O vacancy with added H near the interface of SiO2 on 4H-SiC(11-20), d_int = 0.6 Å (in a-SiO2, from interface #1) by r²SCAN (remark: one site in one model; the passivant doesn't stay bonded at the defect; not checked against measurements) → binding energy (positive if bound) relative to interstitial H 2.1 Å into the amorphous SiO2 (Fermi level at the VBM of 4H-SiC) 0.47 eV, binding energy (positive if bound) relative to interstitial H 2.1 Å into the amorphous SiO2 (Fermi level at mid-gap of 4H-SiC) -0.30 eV, binding energy (positive if bound) relative to interstitial H 2.1 Å into the amorphous SiO2 (Fermi level at the CBM of 4H-SiC) 0.05 eV